Computed values

Interstitial Li in alpha-quartz SiO2 in P3221 (charge +1, C2 symmetry) was studied in PBEsol at r2SCAN's lattice, where its mean separation of the defect's lithium atom from 4 neighbouring oxygen atoms equals 1.956 Å.